Simulation summary

## anatase-type ZrO2(110) surface, slab thickness = 8.5 Å
HSE06@PBE results
computed VBM–CBM gap: 5.6 eV
observed: bulk ZrO2 (phase not stated): band gap = 5.8 eV (indirect)

## ScInAlN3 [P3m1], (11-20) surface, 7.9 Å film
DFT-PBE results
computed VBM–CBM gap: 0.3 eV

## ordered Cd0.5Hg0.5S0.5Se0.5 [R3m, no. 160], neutral v_Hg, 28-atom supercell, elemental reference states
DFT (r2SCAN) results
remark: doubtful: it includes the strain energy of another functional's geometry
defect formation enthalpy ΔH_f: 2.6 eV

## Ba2LaNbO6(010) surface [C2/m, no. 12], slab thickness = 6.1 Å
AM05 results
IP: 4.3 eV

## ordered Zr0.5Ti0.5SnS4, isolated sheet
hybrid DFT (HSE06) results
computed VBM–CBM gap: 1.0 eV

## fcc Pd(001) surface, slab thickness = 7.8 Å
DFT-PBEsol results
avg. NN distance r_NN: 2.722 Å
vertical distance between the film's topmost and bottommost nuclei: 5.739 Å
minimum distance between any two atoms: 2.722 Å

## Nb3MoS8 [Cm, no. 8], isolated sheet, 2-layer
rev-vdW-DF2 results
work function φ: 6.2 eV

## β-Ge3N4(0001) surface, slab thickness = 6.2 Å
HSE06@PBE results
computed minimum direct energy gap: 2.394 eV

## SbAsO4 [P21/m, no. 11]
DFT (LDA) results
remark: doubtful: it includes the strain energy of another functional's geometry
ΔH_f: -1.5 eV atom⁻¹

## BiInSb2Te6 [Cm, no. 8], isolated sheet, 2-layer
PBE+D3(BJ) results
cleavage energy: 0.5 J/m2

## 2H-WTe2 [P63/mmc], sheet, 1 layer
PBE+rVV10L results
IP: 4.7 eV

## ordered Mg0.5Zn0.5O [Cm, no. 8], neutral v_Mg (site 2 of 3), 36-atom supercell, elemental reference states
vdW-DF-C09 results
remark: doubtful: it includes the strain energy of another functional's geometry
defect formation enthalpy ΔH_f: 8.8 eV

## KRb3Bi8 [P-4m2]
DFT-PBEsol results
density of states within about 0.4 eV of the Fermi energy: 0.531 states/eV per atom
mixing enthalpy with respect to Fd-3m KBi2 and Fd-3m RbBi2: 0.571 meV atom⁻¹

## GaAl5N6(10-10) surface [P31m, no. 157], slab thickness = 4.7 Å
DFT-PBE results
IP: 5.4 eV

## ordered In0.4Ga0.6As(010) surface [Cm, no. 8], slab thickness = 6.2 Å
DFT-PBEsol results
IP: 5.0 eV

## TiMnIr2Br12 [C2]
DFT (r2SCAN) results
magnetic moment per atom: 0.3 μB per atom

## AsN [Cmc21], sheet, 2 layers
rev-vdW-DF2 results
IP: 5.1 eV

## wurtzite CdTe
RPBE+D3 results
remark: doubtful: it includes the strain energy of another functional's geometry
ΔH_f: -0.4 eV atom⁻¹
observed: CdTe (zincblende, F-43m): formation enthalpy = -100 kJ/mol

## GeSe2(100) surface [Fdd2, no. 43], slab thickness = 12.7 Å
DFT-PBE results
computed minimum direct energy gap: 1.166 eV
observed: bulk GeSe2 (P21/c): band gap = 2.5 eV (crystalline)

## TiVCo2Si2(100) surface [Pmn21, no. 31], slab thickness = 5.4 Å
DFT (r2SCAN) results
density of states within about 0.2 eV of the Fermi energy: 0.998 states/eV per atom

## V2CO(11-20) surface [R-3m, no. 166], slab thickness = 8.8 Å
DFT-PBEsol results
avg. NN distance r_NN: 1.973 Å
vertical distance between the film's topmost and bottommost nuclei: 7.620 Å
minimum distance between any two atoms: 1.944 Å

## NbTiS4 [Pmn21, no. 31]
DFT (r2SCAN) results
lattice parameter a: 3.389 Å
lattice constant b: 11.19 Å
cell length c: 6.156 Å
density: 3.828 g/cm³
avg. NN distance r_NN: 2.402 Å
Ti–neighbour distance averaged over the 6 closest atoms: 2.421 Å

## Sr3Hg2(100) surface [P4/mbm, no. 127], slab thickness = 9.1 Å
MACE-MPA-0 (machine-learned potential) results
E_surf: 0.4 J/m2

## Bi4InSbTe9 [Cm], sheet, 2 layers
MACE-MPA-0+D3(BJ) (machine-learned potential) results
cleavage energy: 0.5 J/m2